{"formula": "B2 VRu", "sg": "Pm-3m", "case": "substitutional germanium impurity at the vanadium site, 6.25% Ge doping", "xc": "mBEEF", "remark": "doubtful: the cells may be in different spin or electronic states, so their differences needn't come from the stated change", "density of states within about 0.4 eV of the Fermi energy [states/eV per atom]": 0.848}
{"formula": "Cu2Si", "sg": "P-62m", "case": "neutral copper-on-silicon antisite (site 1 of 2), 27-atom host supercell", "xc": "DFT-LDA", "density of states within about 0.4 eV of the Fermi energy [states/eV per atom]": 0.266}
{"formula": "Ra2CuPoO6", "sg": "Fm-3m", "xc": "mBEEF", "density of states within about 0.4 eV of the Fermi energy [states/eV per atom]": 0.285}
{"formula": "Sc8As3PSe4", "sg": "R-3m", "xc": "r2SCAN meta-GGA", "density of states within about 0.4 eV of the Fermi energy [states/eV per atom]": 0.407, "mixing energy relative to Sc2AsSe and Sc2PSe in the R-3m structure [meV/atom]": 1.499}
{"formula": "CoPt3", "sg": "Pm-3m", "case": "Nb substituting for Co, 25% Nb", "xc": "DFT-LDA", "density of states within about 0.4 eV of the Fermi energy [states/eV per atom]": 1.296, "spin polarization near EF [%]": -44.75, "total spin moment ms of the cell [μ_B]": 8.498, "maximum site-projected spin moment [μ_B]": 2.013}
{"formula": "Hf3Zr3ZnBi2", "sg": "P31m", "case": "substitutional tin impurity at the bismuth site, sublattice concentration 1/12", "xc": "HSE06 hybrid DFT", "density of states within about 0.4 eV of the Fermi energy [states/eV per atom]": 0.441}
{"formula": "Sb8Se3", "sg": "C2/m", "xc": "r²SCAN+D3(BJ)", "density of states within about 0.4 eV of the Fermi energy [states/eV per atom]": 0.146}
{"formula": "ZrTiTe4", "sg": "P2/m", "case": "Mg substituting for Ti, 1 in 4", "xc": "rVV10", "density of states within about 0.4 eV of the Fermi energy [states/eV per atom]": 0.393}
{"formula": "V2Mo2Al3", "sg": "R-3m", "case": "substitutional tungsten impurity at the molybdenum site, sublattice concentration 1/8", "xc": "DFT-LDA", "density of states within about 0.4 eV of the Fermi energy [states/eV per atom]": 0.640}
{"formula": "Sc3Ir2Sn", "sg": "P4/mmm", "case": "neutral iridium-site vacancy, 24-atom host supercell", "xc": "HSE06 hybrid DFT", "density of states within about 0.4 eV of the Fermi energy [states/eV per atom]": 0.402}
{"formula": "Sc5CSe4", "sg": "I4/m", "case": "neutral Sc vacancy (6-fold site), 30-atom cell", "xc": "AM05", "density of states within about 0.4 eV of the Fermi energy [states/eV per atom]": 0.441}
{"formula": "ZrPt2Se4Te2", "sg": "P3m1", "xc": "rVV10", "density of states within about 0.4 eV of the Fermi energy [states/eV per atom]": 0.296}
{"formula": "Ba2AgZn3Sb4", "sg": "P-4m2", "xc": "HSE06 hybrid DFT", "remark": "doubtful", "density of states within about 0.4 eV of the Fermi energy [states/eV per atom]": 0.235}
{"formula": "Hf6VBi2", "sg": "P31m", "case": "Cd substituting for Bi, 1 in 6", "xc": "r²SCAN+SOC", "density of states within about 0.4 eV of the Fermi energy [states/eV per atom]": 0.744}
{"formula": "CuCo3Ni2S8", "sg": "R3m", "case": "neutral copper-on-nickel antisite (6-fold site), 28-atom host supercell", "xc": "HSE06 hybrid DFT", "density of states within about 0.4 eV of the Fermi energy [states/eV per atom]": 0.322}
{"formula": "MoSn3S4Te4", "sg": "Cm", "case": "substitutional selenium impurity at the tellurium site (4-fold site), sublattice concentration 1/8", "xc": "r2SCAN meta-GGA", "remark": "doubtful: the cells may differ in a second way, such as a distortion that only some of them made, so their differences needn't come from the stated change", "density of states within about 0.4 eV of the Fermi energy [states/eV per atom]": 0.377}